First-principles data

DFT-PBEsol run on HfRu2NiGe2 (space group P-4m2, tetragonal) finished: density of electronic states g(E) within roughly 0.2 eV on either side of the Fermi level = 0.405 states/eV per atom
optB88-vdW run on AuPd3 (space group Cmmm, orthorhombic) finished: density of electronic states g(E) within roughly 0.2 eV on either side of the Fermi level = 1.527 states/eV per atom, Fermi velocity averaged over the Fermi surface = 2.574 10⁵ m/s
DFT-r2SCAN run on Ti4O5 (space group I4/m, tetragonal), (100) plane strained biaxially by -1% finished: density of electronic states g(E) within roughly 0.2 eV on either side of the Fermi level = 0.449 states/eV per atom, strain energy = -0.173 meV/atom, mean in-plane stress σ∥ (positive = tensile) = -0.692 GPa
rSCAN run on InBi (space group P4/mmm, tetragonal), 4 GPa finished: density of electronic states g(E) within roughly 0.2 eV on either side of the Fermi level = 0.532 states/eV per atom
OFR2 run on In2GaP2As (space group I4mm, tetragonal) finished: density of electronic states g(E) within roughly 0.2 eV on either side of the Fermi level = 0.522 states/eV per atom
DFT-r2SCAN run on Ti2Co6B (space group Fm-3m, cubic) finished: density of electronic states g(E) within roughly 0.2 eV on either side of the Fermi level = 0.261 states/eV per atom, near-EF spin polarization = -81.42 %, maximum atom-resolved spin moment = 0.751 μ_B
DFT-HSE06 run on Sc2RuPd (space group Fm-3m, cubic) finished: density of electronic states g(E) within roughly 0.2 eV on either side of the Fermi level = 0.242 states/eV per atom, Fermi velocity averaged over the Fermi surface = 6.647 10⁵ m/s
DFT-PBEsol run on AuSbSe (space group C2/m, monoclinic), 4 GPa finished: density of electronic states g(E) within roughly 0.2 eV on either side of the Fermi level = 0.313 states/eV per atom
DFT-PBEsol run on Mo3Mg (space group Pm-3n, cubic) finished: density of electronic states g(E) within roughly 0.2 eV on either side of the Fermi level = 0.812 states/eV per atom, VRH shear modulus G = 87.30 GPa, E_Hill = 229.1 GPa, single-crystal elastic constant C11 = 377.8 GPa, single-crystal elastic constant C12 = 115.9 GPa, single-crystal elastic constant C44 = 66.20 GPa
DFT-r2SCAN run on Nb5WMn4 (space group P4/mmm, tetragonal) finished: density of electronic states g(E) within roughly 0.2 eV on either side of the Fermi level = 0.518 states/eV per atom
DFT-HSE06 run on HfCrN (space group P4/nmm) finished: density of electronic states g(E) within roughly 0.2 eV on either side of the Fermi level = 0.330 states/eV per atom, VRH shear modulus G = 124.7 GPa, E_Hill = 324.1 GPa, single-crystal elastic constant C11 = 553.0 GPa, single-crystal elastic constant C12 = 183.6 GPa, single-crystal elastic constant C13 = 135.7 GPa
vdW-DF run on Sc4ZnCuGa2 (space group P4/mmm, tetragonal) finished: density of electronic states g(E) within roughly 0.2 eV on either side of the Fermi level = 0.799 states/eV per atom
DFT-r2SCAN run on Ti2MoGe6 (space group C222, orthorhombic), +1% biaxial strain parallel to (001), zero out-of-plane strain finished: density of electronic states g(E) within roughly 0.2 eV on either side of the Fermi level = 0.315 states/eV per atom, strain energy = 3.173 meV/atom, mean in-plane stress σ∥ (positive = tensile) = 3.158 GPa
DFT-PBEsol run on Co4Mg3Ge (space group P4/mmm, tetragonal), 10 GPa (remark: doubtful) finished: density of electronic states g(E) within roughly 0.2 eV on either side of the Fermi level = 0.889 states/eV per atom, maximum atom-resolved spin moment = 0.420 μ_B
DFT-r2SCAN run on Fe3Cu4 (space group R3, rhombohedral), using the Fe3Ni4 cell parameters (remark: doubtful: the average over energy may be far from the value at the Fermi level itself, and can even change the other way) finished: density of electronic states g(E) within roughly 0.2 eV on either side of the Fermi level = 0.703 states/eV per atom
rev-vdW-DF2 run on Nb (space group Im-3m), +1.6% biaxial strain in the (110) plane finished: density of electronic states g(E) within roughly 0.2 eV on either side of the Fermi level = 1.571 states/eV per atom, Fermi velocity averaged over the Fermi surface = 5.386 10⁵ m/s, strain energy = 3.372 meV/atom, mean in-plane stress σ∥ (positive = tensile) = 1.412 GPa
SCAN+rVV10 run on ScAuTe2 (space group R-3m) finished: density of electronic states g(E) within roughly 0.2 eV on either side of the Fermi level = 0.152 states/eV per atom, Fermi velocity averaged over the Fermi surface = 4.051 10⁵ m/s
TPSS run on Ta2WMoN4 (space group P3m1), at 8 GPa finished: density of electronic states g(E) within roughly 0.2 eV on either side of the Fermi level = 0.295 states/eV per atom
DFT-r2SCAN run on LaLuP2 (space group R-3m, rhombohedral) finished: density of electronic states g(E) within roughly 0.2 eV on either side of the Fermi level = 0.070 states/eV per atom
HSE12s run on Hf2TiN (space group Cmmm) finished: density of electronic states g(E) within roughly 0.2 eV on either side of the Fermi level = 0.417 states/eV per atom, Fermi velocity averaged over the Fermi surface = 4.290 10⁵ m/s
DFT-PBEsol run on UPt4Ag (space group F-43m) (remark: doubtful: the cells may be in different spin or electronic states, so their differences needn't come from the stated change) finished: density of electronic states g(E) within roughly 0.2 eV on either side of the Fermi level = 1.224 states/eV per atom
DFT (LDA) run on Zr2PdCu (space group P4/mmm, tetragonal) finished: density of electronic states g(E) within roughly 0.2 eV on either side of the Fermi level = 1.107 states/eV per atom, Fermi velocity averaged over the Fermi surface = 3.210 10⁵ m/s
DFT (LDA) run on Sc4Pt2PdNi (space group R-3m), at 12 GPa finished: density of electronic states g(E) within roughly 0.2 eV on either side of the Fermi level = 0.671 states/eV per atom
rMS-RPBEl run on AgHfBi2Te4 (space group P2/m, monoclinic), 2 GPa finished: density of electronic states g(E) within roughly 0.2 eV on either side of the Fermi level = 0.842 states/eV per atom
BLYP+SOC run on Fe2Rh5Pt (space group I4/mmm, tetragonal) finished: density of electronic states g(E) within roughly 0.2 eV on either side of the Fermi level = 0.973 states/eV per atom, maximum atom-resolved spin moment = 2.998 μ_B, largest single-atom μ_orb (magnitude) = 0.064 μ_B
DFT-HSE06 run on YLuBi2 (space group P4/mmm, tetragonal) finished: density of electronic states g(E) within roughly 0.2 eV on either side of the Fermi level = 0.086 states/eV per atom
DFT-PBEsol run on In2ZnSiO4 (space group C2/m), +1.5% biaxial strain in the (001) plane finished: density of electronic states g(E) within roughly 0.2 eV on either side of the Fermi level = 0.035 states/eV per atom, strain energy = 5.194 meV/atom, mean in-plane stress σ∥ (positive = tensile) = 4.714 GPa
DFT-r2SCAN run on Co3Cu3C2 (space group R32, rhombohedral) finished: density of electronic states g(E) within roughly 0.2 eV on either side of the Fermi level = 0.568 states/eV per atom, near-EF spin polarization = -61.00 %, maximum atom-resolved spin moment = 0.698 μ_B
DFT-PBEsol run on La2LuSn2 (space group Immm, orthorhombic), using the La2ScSn2 cell parameters finished: density of electronic states g(E) within roughly 0.2 eV on either side of the Fermi level = 0.892 states/eV per atom, VRH shear modulus G = 37.39 GPa, E_Hill = 94.51 GPa, Poisson's ratio νH in the Hill approximation = 0.264, longitudinal wave velocity of the polycrystalline aggregate = 3.870 km s⁻¹, isotropic aggregate VS = 2.192 km s⁻¹
DFT (LDA) run on VCu (space group P4/mmm, tetragonal), using the VPt cell parameters finished: density of electronic states g(E) within roughly 0.2 eV on either side of the Fermi level = 1.325 states/eV per atom, Fermi velocity averaged over the Fermi surface = 3.271 10⁵ m/s
DFT-r2SCAN run on CuInNiSn2 (space group P3m1, trigonal), using the CuAuNiSn2 cell parameters finished: density of electronic states g(E) within roughly 0.2 eV on either side of the Fermi level = 0.351 states/eV per atom
DFT-r2SCAN run on gamma-U finished: density of electronic states g(E) within roughly 0.2 eV on either side of the Fermi level = 3.088 states/eV per atom, Fermi velocity averaged over the Fermi surface = 3.684 10⁵ m/s